First-principles data

When a Nb-on-Zr substitution in strontium zirconium oxide (Sr6ZrO8) [Fm-3m] (growth conditions most conducive to defect formation) is calculated with r2SCAN with HSE06 band edges (remark: further charges may be stable), the charge-state +1 formation energy (EF at the VB maximum) is -3.92 eV, the charge-state 0 formation energy (EF at the VB maximum) is 0.68 eV, the charge-state -1 formation energy (EF at the VB maximum) is 5.74 eV and the charge-state -2 formation energy (EF at the VB maximum) is 11.07 eV.

When a Mo-on-vanadium substitution in vanadium oxide (V2O5) [Cc] (4a position (0.2, 0.27, 0.71), optimal growth conditions for forming this defect) is calculated with r2SCAN with HSE06 band edges (remark: further charges may be stable), the defect formation energy E^f for a mid-gap Fermi level is -0.88 eV.

We ran r2SCAN+rVV10 on barium gold phosphide (BaAuP) [P6_3/mmc] and found that its magnitude of the Au quadrupole coupling constant is 747 MHz and its highest pure quadrupole resonance frequency of gold is 374 MHz.

When ScRh3C [Pm-3m] is calculated with r2SCAN+SOC (remark: The undoped crystal's own electrons and holes change the coefficient by 10 μV/K or more up to 10²¹ per cm³ at 300 K, up to 10²¹ at 600 K and up to 10²¹ at 900 K, and the second set's often at heavier doping and lower temperature too. Those values, of which some even have their sign reversed, hang on the overlap, and on giving electrons and holes the same relaxation time. r2SCAN can close a real gap. HSE06 gives these bands no gap), the intrinsic Seebeck coefficient at room temperature with DOS scattering is 65 μV K⁻¹, the intrinsic Seebeck coefficient at 600 K with DOS scattering is 22 μV K⁻¹ and the intrinsic Seebeck coefficient at 900 K with DOS scattering is 2 μV K⁻¹.

We ran r2SCAN with HSE06 band edges on Co at an interstitial site in rock-salt MgO (growth conditions most conducive to defect formation) (remark: further charges may be stable) and found that its charge-state +3 formation energy (EF at the VB maximum) is 1.04 eV.

When C11H9AuCl3N [P-1] is calculated with r2SCAN+rVV10, the electric field gradient Vzz at Au is 8.41 ×10²¹ V/m² and the quadrupole asymmetry parameter for gold is 0.55.

We ran r²SCAN on 197Au Mössbauer spectroscopy of AuNb4C2Se [P-6m2] and found that its gold quadrupole splitting Δ is -3.70 mm/s, its electric field gradient Vzz at Au is -34.9 ×10²¹ V/m² and its quadrupole asymmetry parameter for gold is 0.00.

When Bi2GeO5(100) [Cmc2_1] on Ba3SiO5(110) [I4/mcm] is calculated with r2SCAN+rVV10 with HSE06 band edges (remark: this method missed its lab check), the electron barrier from Ba3SiO5 into Bi2GeO5 is -1.77 eV.